DFT results

With RPBE ΔSCF on r²SCAN+rVV10 geometries, we obtain for a Cl atom (bonded to Si; one of 2 alike) of gaseous silicon dichloride (SiCl2) (isolated molecule) a core-level Cl 2p3/2 binding energy (from the vacuum level, calibrated to one measured line) of 206.06 eV and a core-level Cl 2p3/2 binding-energy shift (relative to Cl bonded to H in gaseous HCl) of -1.33 eV.

With HSE06 ΔSCF on r²SCAN+rVV10 geometries, we obtain for a Cl atom (bonded to Hf; one of 4 alike) of intact adsorbed HfCl4 on AlN(10-10), with one NH2 on each top Al and one H on each top N (coverage 1.08 per nm²) (remark: its lab check passed, but had no case like this) a core-level Cl 2p3/2 binding energy (from the vacuum level of the adsorbate-free surface, calibrated to one measured line) of 202.47 eV.

With RPBE ΔSCF on r²SCAN+rVV10 geometries, we obtain for a Cl atom (bonded to Hf) of intact adsorbed HfCl4 on clean Ru(0001) surface (coverage 0.99 per nm²) (remark: its lab check passed, but had no case like this) a core-level Cl 2p3/2 binding energy (from the Fermi level, calibrated to one measured line) of 198.31 eV.

Calculations on a Cl atom (in Cl2Si; bonded to Si; one of 2 alike) of reacted SiHCl3 (split into Cl2Si (on Co and Si), H (on Si) and Cl (on Co and Si)) on bare CoSi2(111), ending in a Si-Co-Si trilayer (coverage 0.91 per nm²) with PBEsol ΔSCF on r²SCAN+rVV10 geometries (remark: its lab check passed, but had no case like this; other products may be lower) yield a core-level Cl 2p3/2 binding energy (from the Fermi level, calibrated to one measured line) of 199.18 eV.

With HSE06 ΔSCF on r²SCAN+rVV10 geometries, we obtain for a Cl atom (bonded to Zr, and to Si of the surface; one of 2 alike) of intact adsorbed ZrCl4 on clean Si(100)-p(2×2) surface with asymmetric dimers (coverage 0.85 per nm²) (remark: its lab check passed, but had no case like this; partly dissociated, with a bond stretched by over 18%; at best metastable, as a reacted form is lower) a core-level Cl 2p3/2 binding energy (from the vacuum level of the adsorbate-free surface, calibrated to one measured line) of 204.77 eV.

Calculations on a Cl atom (in ClH2Si; bonded to Si, and to Al of the surface) of reacted SiH2Cl2 (split into ClH2Si (on Al) and Cl (on Al)) on clean Al(111) surface (coverage 0.91 per nm²) with RPBE ΔSCF on r²SCAN+rVV10 geometries (remark: its lab check passed, but had no case like this; other products may be lower) yield a core-level Cl 2p3/2 binding energy (from the Fermi level, calibrated to one measured line) of 199.36 eV.

With PBEsol ΔSCF on r²SCAN+rVV10 geometries, we obtain for a Cl atom (bonded to Ga) of gaseous chlorodimethylgallium (GaMe2Cl) (isolated molecule) (remark: its lab check passed, but lacked some of these elements) a core-level Cl 2p3/2 binding energy (from the vacuum level, calibrated to one measured line) of 204.89 eV and a core-level Cl 2p3/2 binding-energy shift (relative to Cl bonded to H in gaseous HCl) of -2.50 eV.

Calculations on a Cl atom (bonded to 3 Rh of the surface) of reacted HCl (split into Cl (on Rh) and H (on Rh)) on clean Rh(111) surface (coverage 1.01 per nm²) with r²SCAN ΔSCF on r²SCAN+rVV10 geometries (remark: other products may be lower) yield a core-level Cl 2p3/2 binding energy (from the Fermi level, calibrated to one measured line) of 198.64 eV.

With r²SCAN ΔSCF on r²SCAN+rVV10 geometries, we obtain for a Cl atom (bonded to Ta; Cl-Ta 2.33 Å; one of 4 alike) of intact adsorbed TaCl5 on amorphous SiO2 surface at a coverage of 4.1 OH per nm² (coverage 0.69 per nm²) (remark: its lab check passed, but had no case like this; one small patch, and a learned potential made the glass; the surface is metastable, as it has a lower form) a core-level Cl 2p3/2 binding energy (from the vacuum level of the adsorbate-free surface, calibrated to one measured line) of 204.52 eV.

Calculations on a Cl atom (bonded to 3 Mo of the surface) of reacted MoO2Cl2 (split into ClMo (on Mo), 2 × O (on Mo) and Cl (on Mo)) on bare Mo(110) (coverage 0.89 per nm²) with RPBE ΔSCF on r²SCAN+rVV10 geometries (remark: its lab check passed, but had no case like this; other products may be lower) yield a core-level Cl 2p3/2 binding energy (from the Fermi level, calibrated to one measured line) of 199.36 eV.

Calculations on a surface Cl atom (bonded to 2 Hf; 0.5 Å below the surface's top heavy atom; one of 6 alike) of chlorinated monoclinic HfO2(-111), with 2.3 terminal Cl and 6.9 bridging Cl per nm² with PBEsol ΔSCF on r²SCAN+rVV10 geometries (remark: its lab check passed, but had no case like this) yield a core-level Cl 2p3/2 binding energy (from the vacuum level, calibrated to one measured line) of 204.95 eV.

Calculations on a Cl atom (bonded to 3 Co of the surface; one of 2 alike) of reacted Si(nPr)Cl3 (split into C3H7ClSi (on Co) and 2 × Cl (on Co)) on clean Co(0001) surface (coverage 1.19 per nm²) with RPBE ΔSCF on r²SCAN+rVV10 geometries (remark: its lab check passed, but had no case like this; other products may be lower) yield a core-level Cl 2p3/2 binding energy (from the Fermi level, calibrated to one measured line) of 198.75 eV.